Measurements on unstrained SnSe (orthorhombic, distorted NaCl, Pnma) find a hole mass of 0.15 m_e. α-SnSe (space group Pnma) (-1.5% uniaxial strain parallel to [001]) was studied in r²SCAN+rVV10, where its hole effective mass (harmonic mean over directions) equals 0.297 m_e, its strain energy per atom equals 0.440 meV per atom and its uniaxial tensile stress (negative in compression) equals -0.307 GPa.

Within r2SCAN meta-GGA, Cd6S2SeTe3 (space group P3m1) is found to have a hole effective mass (harmonic mean over directions) of 0.248 m_e.